Calculated properties

Crystal  Space group  System  Method  Result
AuOCl  R-3, #148  -  HSE06+D3  energy of formation -0.09 eV/atom
Pd₃As₂Se₄  C2/c, #15  temperature: 300  Boltzmann equation in r²SCAN+rVV10  mean lattice thermal conductivity at 300 K by the Boltzmann equation in r2SCAN 8.69 W/(m K); lattice thermal conductivity in its worst direction at 300 K by the Boltzmann equation in r2SCAN 1.12 W/(m K); ratio of the best direction's lattice thermal conductivity to the worst's at 300 K by the Boltzmann equation in r2SCAN 12.35; mean width of the phonons, as a share of their frequency, at 300 K by the Boltzmann equation in r2SCAN 0.67 %; share of the lattice thermal conductivity that is tunnelling between modes at 300 K by the Boltzmann equation in r2SCAN 1.71 %
LiBAs  P-3m1, #164  -  r²SCAN  shear modulus 42 GPa; Young's modulus 96 GPa
BiCu₂SbS₄  P2₁/c, #14  temperature: 300  Boltzmann equation in PET-MAD, on a structure that the potential relaxed and DFT didn't  mean lattice thermal conductivity at 300 K by the Boltzmann equation in a learned potential 1.68 W/(m K); mean lattice thermal conductivity with one isotope of each element at 300 K by the Boltzmann equation in a learned potential 1.68 W/(m K); mean width of the phonons, as a share of their frequency, at 300 K by the Boltzmann equation in a learned potential 3.82 %; share of the lattice thermal conductivity that is tunnelling between modes at 300 K by the Boltzmann equation in a learned potential 8.78 %; share of the heat-carrying phonons' scattering that is by four-phonon collisions at 300 K by the Boltzmann equation in a learned potential 12.4 %; free path beyond which half of the heat is carried at 300 K by the Boltzmann equation in a learned potential 49.8 nm
Ti₅Si₃  I4/mcm, #140  spin-orbit: if heavy  phonons alone in r²SCAN, at 300 K  phonon-limited resistivity at 300 K in r2SCAN, with any correction for spin-orbit coupling 69.42 μΩ cm; mean free path of electrons at 300 K in r2SCAN, with any correction for spin-orbit coupling 3.4 nm
MgSc₂O₄  Fd-3m, #227  temperature: 300  Boltzmann equation in PET-MAD, on a structure that the potential relaxed and DFT didn't  mean lattice thermal conductivity at 300 K by the Boltzmann equation in a learned potential 23.21 W/(m K); lattice thermal conductivity in its best direction at 300 K by the Boltzmann equation in a learned potential 23.21 W/(m K); lattice thermal conductivity in its worst direction at 300 K by the Boltzmann equation in a learned potential 23.21 W/(m K); ratio of the best direction's lattice thermal conductivity to the worst's at 300 K by the Boltzmann equation in a learned potential 1.00; mean lattice thermal conductivity with one isotope of each element at 300 K by the Boltzmann equation in a learned potential 23.39 W/(m K); mean width of the phonons, as a share of their frequency, at 300 K by the Boltzmann equation in a learned potential 1.03 %
Bi₄CdS₇  P-3m1, #164  -  r²SCAN+rVV10  net moment 0.00 μB/atom
GeS₂  P4₂/nmc, #137  bands: hse06, direction: fastest, kelvin: 300, field: 100, length: 50  ensemble Monte Carlo (on r²SCAN's valleys corrected by HSE06)  electron mobility along the field by Monte Carlo 340 cm²/(V s)
ZnPt₄S₅  I-4m2, #119  -  r²SCAN  shear modulus 33 GPa; Young's modulus 90 GPa
V₃MoN₄(1 0 0) surface  Fmm2, #42  -  r²SCAN  surface energy 3.24 J/m2
Sr3PbSeS3  P4/mmm  -  G0W0 with spin-orbit coupling  computed band gap 1.50 eV
Ba₂PbTiO₆  P4mm, #99  -  HSE  computed band gap 2.41 eV